DFT (PBEsol) predicts that VCo3Al2 (space group P4/mmm) has a lowest optical phonon at the zone centre (negative if imaginary) of 153.9 cm⁻¹.
rVV10 gives LaH2I (space group P-3m1, No. 164) (+1.8% shear strain between [11-20] and [0001]) a lowest optical phonon at the zone centre (negative if imaginary) of 36.09 cm⁻¹.
DFT (r2SCAN) gives Rb3Bi3Te2SSe3 (space group Cm, No. 8) (on the lattice of K3Bi3Te2SSe3) a lowest optical phonon at the zone centre (negative if imaginary) of 41.70 cm⁻¹.
DFT (r2SCAN) predicts that Cd2BeS2Te (space group P3m1, No. 156) has a lowest optical phonon at the zone centre (negative if imaginary) of 32.30 cm⁻¹.